Computed values

HSE06 run on AgCu2 [Fd-3m, #227], neutral vacant Cu site (Va(Cu)), calculated in a cell of 24 atoms finished: density of electronic states g(E) within roughly 0.4 eV on either side of the Fermi level = 0.229 states/eV per atom
PBEsol run on CoAg2Cu [Pmm2, #25], Mn at the Cu position (Mn(Cu)), dopant: Mn, 25% finished: density of electronic states g(E) within roughly 0.4 eV on either side of the Fermi level = 0.787 states/eV per atom, spin polarisation in the vicinity of the Fermi level = -57.57 %, total spin magnetic moment of the cell = 10.11 Bohr magnetons, max. atomic spin moment m_s = 3.587 Bohr magnetons
r2SCAN run on RuCo3Si4 [P4/mmm, #123], neutral Ru-on-Co antisite defect (Ru(Co)) (site 2 of 2), calculated in a cell of 32 atoms finished: density of electronic states g(E) within roughly 0.4 eV on either side of the Fermi level = 0.604 states/eV per atom
r2SCAN run on MgYSc2Zn4 [R-3m, #166], La at the Y position (La(Y)), dopant: La, 25% finished: density of electronic states g(E) within roughly 0.4 eV on either side of the Fermi level = 0.586 states/eV per atom
PBEsol run on CaCu2P2 [I4/mmm, #139], Cl at the P position (Cl(P)), 1/18 substitution finished: density of electronic states g(E) within roughly 0.4 eV on either side of the Fermi level = 0.287 states/eV per atom
r2SCAN+SOC run on Nb2RuIr9 [P4/mmm] finished: density of electronic states g(E) within roughly 0.4 eV on either side of the Fermi level = 0.690 states/eV per atom
r2SCAN run on Ti2Co3Al3 [P4mm, #99], neutral vacant Co site (Va(Co)) (next to 2 Al, 6 Co and 4 Ti), calculated in a cell of 32 atoms finished: density of electronic states g(E) within roughly 0.4 eV on either side of the Fermi level = 0.610 states/eV per atom
HSE06 run on tetragonal Pt3Al [P4/mbm, #127], Mg at the Al position (Mg(Al)), 1/8 substitution finished: density of electronic states g(E) within roughly 0.4 eV on either side of the Fermi level = 0.424 states/eV per atom
r2SCAN run on Mo6PtNi [P4/mmm, #123] finished: density of electronic states g(E) within roughly 0.4 eV on either side of the Fermi level = 0.849 states/eV per atom
HSE12s run on LaMo23Ir8 [I-4m2] (remark: doubtful: the cell's symmetry or starting geometry may have kept it from a lower structure) finished: density of electronic states g(E) within roughly 0.4 eV on either side of the Fermi level = 0.912 states/eV per atom
optB88-vdW run on Nb3S4 [P63/m, #176] finished: density of electronic states g(E) within roughly 0.4 eV on either side of the Fermi level = 0.445 states/eV per atom
BEEF-vdW run on Zr5TiN6 [P-3m1, #164] finished: density of electronic states g(E) within roughly 0.4 eV on either side of the Fermi level = 0.350 states/eV per atom